Crystal  Space group  Case  Functional  Remark  Result
Al5As3Sb2  Cm  -  PBE+D3(BJ)  doubtful: it includes the strain energy of another functional's geometry  E_form -0.3 eV per atom
Fe2B  I4/mcm  neutral Fe-on-B antisite, 24-atom cell  r2SCAN  -  electronic DOS in a window of about ±0.4 eV centered on the Fermi energy 0.578 states/eV per atom; spin polarisation near the Fermi level -16.29 %; total spin magnetic moment of the cell 36.46 μ_B; maximum local spin moment 2.276 μ_B
tetragonal FeTe  P4/nmm  sheet, 1 layer  PBE+D3(BJ)  -  E_form 0.0 eV per atom
CuSnO2  P4mm  -  PBE+D3  -  average volume per atom 16 Å^3/atom
W3Pd3Si2Ge  P-6  -  PET-OMat-S (machine-learned potential)  -  average volume per atom 15 Å^3/atom
SnGeSb4Te8  -  atomically thin sheet  r2SCAN  doubtful: it includes the strain energy of another functional's geometry  E_form -0.1 eV per atom
tetragonal HfTaO4  P4/mmm  (101)-oriented surface, 5.8 Å thick film  PW91  -  work function φ 3.0 eV
trigonal HgSbAsO6  P312  -  PBE  -  average volume per atom 13 Å^3/atom
PtSe2  -  sheet  HSE06@PBE  -  calculated E_gap 1.9 eV
monoclinic BiSbTe3  P2/m  atomically thin sheet, thickness of 2 layers  PBE+D3(BJ)  -  E_vac − E_CBM 4.4 eV
trigonal InGaAlSb3  P3m1  (11-20)-oriented surface, 6.6 Å thick film  PBE+D3(BJ)  -  E_vac − E_CBM 4.5 eV
rhombohedral GeCr2SiTe6  R3  atomically thin sheet, thickness of 2 layers  vdW-DF  -  maximum local spin moment 3.392 μ_B